Calculated properties

[B3LYP-D4/C-PCM with 12 explicit outer waters] [NbO(H₃SiO₄)(OH)₂(H₂O)₂] in water, octahedral, singlet, ligand bound by 1 O, protonated at O ×3; ligand, in any protonation state: silicate: ⟨r(Nb–O_lig)⟩ = 1.993 Å, mean distance from niobium to its oxo oxygen atoms = 1.737 Å, d_avg(Nb–OH) = 1.970 Å, ⟨r(Nb–OH2)⟩ = 2.357 Å, H-bond count with outer waters (solute as donor) = 8, number of hydrogen bonds accepted from outer-sphere water molecules = 6